DFT results

Crystal & Space group & Method & Average distance from the Nb site to its 6 nearest neighbors [Å] \\
\hline
Ca2NbO3 & C2/m & DFT-PBEsol & 2.271 \\